Simulation summary

PBE gives trigonal TiTaAlC (112̄0) [P3̄m1] (7.7 Å thick layer) a WF of 3.54 eV.
PBEsol gives cubic PtPdSi (110) [F4̄3m] (8.1 Å thick layer) a WF of 5.08 eV.
PBEsol predicts that rhombohedral SnHfGe₂ (112̄0) [R3m] (4.3 Å thick layer) (remark: doubtful: the cells may differ in a second way, such as a distortion that only some of them made, so their differences needn't come from the stated change) has a WF of 3.67 eV.
PBEsol predicts that orthorhombic TiNbO₄ (100) [Cmmm] (9.9 Å thick layer) has a WF of 4.78 eV.